{"compound": "Tl2HgTe4", "space_group": "I-4", "method": "r2SCAN+rVV10", "shear modulus [GPa]": 13, "Young's modulus [GPa]": 33}
{"compound": "ScPtGa", "space_group": "Pnma", "method": "DFT-r2SCAN", "shear modulus [GPa]": 37, "Young's modulus [GPa]": 103}
{"compound": "BaNdB₈", "space_group": "Cmmm", "method": "DFT-PBE", "shear modulus [GPa]": 131, "Young's modulus [GPa]": 304}
{"compound": "Cs₂HgSnTe₄", "space_group": "I-42m", "method": "r2SCAN+rVV10", "shear modulus [GPa]": 10, "Young's modulus [GPa]": 26}
{"compound": "KScO₂", "space_group": "R-3m", "method": "r2SCAN+rVV10", "shear modulus [GPa]": 72, "Young's modulus [GPa]": 177}
{"compound": "TaV2PN", "space_group": "Cmcm", "method": "DFT-r2SCAN", "shear modulus [GPa]": 113, "Young's modulus [GPa]": 294}
{"compound": "LuIn", "space_group": "Pm-3m", "method": "DFT-r2SCAN", "shear modulus [GPa]": 22, "Young's modulus [GPa]": 58}
{"compound": "Ni₃In₄Ga", "space_group": "R-3m", "method": "DFT-r2SCAN", "shear modulus [GPa]": 48, "Young's modulus [GPa]": 125}
{"compound": "Cs₃Bi₂Cl₆F₃", "space_group": "P-3m1", "method": "r2SCAN+rVV10", "shear modulus [GPa]": 11, "Young's modulus [GPa]": 28}
{"compound": "HfTiMo₄", "space_group": "F-43m", "method": "DFT-PBE", "shear modulus [GPa]": 65, "Young's modulus [GPa]": 175}
{"compound": "Ag₆Mo₁₀O₃₃", "space_group": "P-1", "method": "r2SCAN+rVV10", "shear modulus [GPa]": 22, "Young's modulus [GPa]": 60}
{"compound": "GdYN2", "space_group": "R-3m", "method": "DFT-r2SCAN", "shear modulus [GPa]": 121, "Young's modulus [GPa]": 292}
{"compound": "Mn₃SiO₈", "space_group": "Cmmm", "method": "DFT-r2SCAN", "shear modulus [GPa]": 146, "Young's modulus [GPa]": 371}
{"compound": "KAlSiO₄", "space_group": "R-3m", "method": "r2SCAN+rVV10", "shear modulus [GPa]": 35, "Young's modulus [GPa]": 90}
{"compound": "Re2FeB2", "space_group": "Immm", "system": "no spin", "method": "DFT-r2SCAN", "shear modulus [GPa]": 181, "Young's modulus [GPa]": 468}
{"compound": "SmZn₂Al₂", "space_group": "I4/mmm", "method": "DFT-PBE", "shear modulus [GPa]": 51, "Young's modulus [GPa]": 126}
{"compound": "NaYS₂", "space_group": "R-3m", "method": "DFT-PBE", "shear modulus [GPa]": 29.6, "Young's modulus [GPa]": 73}
{"compound": "Gd₂Be₂O₅", "space_group": "C2/c", "method": "DFT-PBE", "shear modulus [GPa]": 81.7, "Young's modulus [GPa]": 206}
{"compound": "TlPaS₃", "space_group": "Pnma", "method": "r2SCAN+rVV10", "shear modulus [GPa]": 21, "Young's modulus [GPa]": 55}
{"compound": "Ba₄Mo₁₃O₁₄N₇", "space_group": "Pmna", "method": "DFT-r2SCAN", "shear modulus [GPa]": 130, "Young's modulus [GPa]": 326}
{"compound": "CsPSO₆", "space_group": "P2₁/m", "method": "r2SCAN+rVV10", "shear modulus [GPa]": 25.9, "Young's modulus [GPa]": 64.5}
{"compound": "Ta₂ReNi₂", "space_group": "I4/mmm", "method": "DFT-r2SCAN", "shear modulus [GPa]": 117, "Young's modulus [GPa]": 305}
{"compound": "FeAsO4", "space_group": "P21/c", "method": "r2SCAN+U", "shear modulus [GPa]": 24, "Young's modulus [GPa]": 60}
{"compound": "B2 VRu", "space_group": "Pm-3m", "method": "DFT-PBE", "shear modulus [GPa]": 81, "Young's modulus [GPa]": 219}